Calculated properties

* F on O's site in amorphous InGaZnO4 (cooled at 270 K/ps), at an O site originally bonded to Zn at 1.89 Å, Zn at 1.95 Å, Zn at 2.10 Å, In at 2.17 Å, Fermi level at the conduction band minimum, against ½F2 and ½O2: HISS (remark: a learned potential made the glass; not checked against measurements; one site in one model; includes a lasting rearrangement of the glass) formation energy at charge -1 -0.57 eV
* cyclic CH2CH2CHCHCH adsorbed on the Ru(10-15) surface: r²SCAN+rVV10//rev-vdW-DF2 (remark: the same calculation in rev-vdW-DF2 missed its lab check) ΔE_f [CH4(g)/H2(g) reference] 3.40 eV
* MoO(OH)* on Mo(110): optB88-vdW//rev-vdW-DF2 (remark: the same calculation in rev-vdW-DF2 missed its lab check) formation energy w.r.t. Mo(s) + H2O(g) + H2(g) -2.04 eV
* Rh(CH3C(O)CHC(CH2)O)(acac) adsorbed on Rh(111) precovered with 2.5 I per nm², 1.57 nm² cell, acac: acetylacetonate: rev-vdW-DF2 (remark: this method missed its lab check on clean surfaces) E_form using solid Rh and CH4, H2O and H2 gases as references 9.25 eV, adsorption energy relative to that on the clean surface (positive = destabilized) 0.29 eV